formula	symmetry	functional	remark	result
Nb3Ge–Si (111) interface	-	r²SCAN with HSE06 band edges	-	ΦBn 0.436 eV; ΦBp 0.683 eV
Ca2Hg (100) surface	Pnma	r2SCAN	-	surface formation energy 0.60 J m⁻²
Ti2O (01-11) grown on TaAs2 (20-1)	-	r²SCAN+rVV10	-	work of separation 3.12 J m⁻²; d_min (film–substrate) 2.49 Å; work function difference (film minus the substrate) -1.53 eV
PrBr3 (10-10) on GaAs (111)B	-	r²SCAN+rVV10 with HSE06 band edges	4f levels left out	valence band lineup (film measured from the substrate) -2.75 eV; conduction band lineup (film measured from the substrate) 0.255 eV